DFT results

1. CsRhS2 [R-3m]: PET-OMat-S (machine-learned potential) softest optical mode frequency at q = 0 (negative if unstable) 60.01 cm-1
2. ordered ZrPtSi0.25Ge0.75 [Pm]: DFT-PBEsol softest optical mode frequency at q = 0 (negative if unstable) 70.29 cm-1